Within r2SCAN+U+rVV10, C2H6FeO6 in P21/c is found to have an elastic constant (C11) of 53.0 GPa, an elastic constant (C12) of 21.4 GPa, an elastic constant (C13) of 25.4 GPa, an elastic constant (C22) of 32.3 GPa, an elastic constant (C23) of 21.2 GPa and an elastic constant (C33) of 40.6 GPa.

Cs2Na3InO4 in P21/c was studied in r²SCAN, where its calculated least direct gap equals 2.82 eV.

RbMnF4 in P21/c was studied in r2SCAN+U, where its field gradient Vzz (Rb) equals 3.88 ×10²¹ V/m², its field gradient's asymmetry (Rb) equals 0.70, its quadrupole coupling size (Rb) equals 12.5 MHz and its highest NQR line (Rb) equals 6.75 MHz.

Within r²SCAN, PmGdV2O8 in I-4m2 is found to have a volume of 14.0 Å³/atom.